| formula | system | functional | remark | F 1s BE (vs. E<sub>vac</sub> of the adsorbate-free surface, one-point calibration to experiment) [eV] |
|---|---|---|---|---|
| hydroxylated monoclinic HfO2(-111), with 2.3 terminal OH and 2.3 bridging OH per nm² | F atom (bonded to Ti; accepting an H bond from O; one of 2 alike) of intact adsorbed TiF4, coverage 0.76 per nm² | HSE06 ΔSCF on r²SCAN+rVV10 geometries | its lab check passed, but had no case like this | 689.79 |
| β-Ga<sub>2</sub>O<sub>3</sub> (010) surface without adsorbates | F atom (in F5W; bonded to W; F-W 1.86 Å) of reacted WF6 (split into F5W (on Ga and O) and F (on Ga)), coverage 0.73 per nm² | PBEsol ΔSCF on r²SCAN+rVV10 geometries | its lab check passed, but had no case like this; the surface is metastable, as it has a lower form; other products may be lower; less sure, as electrons probably drifted into a level that the hole pulls down | 690.65 |